Computed values

## InGa2P3 (space group Cmc21)
LDA results
remark: doubtful: it includes the strain energy of another functional's geometry
ΔE_f: -0.3 eV atom⁻¹

## Au3W (space group P4/nmm)
HSE06 results
ΔE_f: 0.2 eV atom⁻¹